First-principles data

With r²SCAN on r²SCAN+rVV10 geometries, we obtain for a surface Mo atom (bonded to 10 Mo, and to Cl and Si of the adsorbate; 0.1 Å above the adsorbate-free surface's top heavy atom; one of 2 alike) beside intact adsorbed SiCl2 on clean (110) surface of molybdenum (adsorption density 0.89 nm⁻²) (remark: at best metastable, as a reacted form is lower) a Mo Bader charge (ground state) of 0.20 e, a Q_Bader of Mo (final state, incl. core-hole charge) of -0.26 e and a max–min spread in initial-state Mo 3d5/2 chemical shifts among like atoms of 0.07 eV. With r2SCAN meta-GGA, we obtain for phosphorus incorporated on the sulfur sublattice next to fluorine incorporated on the sulfur sublattice in 2H-molybdenum disulfide (2H, expt. lattice, 0 charge state) a Bader charge on a single Mo atom at 3.6 Å from the defect centre, the higher of 2 distinct values there of 1.31 e, a mean QTAIM charge q(S) of 2 atoms 4.1 Å from the centre of the defect of -0.63 e, a mean QTAIM charge q(S) of 2 atoms 4.2 Å from the centre of the defect of -0.64 e, a Bader charge of one S atom 4.7 Å from the defect center of -0.63 e, a mean QTAIM charge q(S) of 2 atoms 5.1 Å from the centre of the defect of -0.61 e and a Bader charge of one S atom 5.2 Å from the defect center of -0.64 e.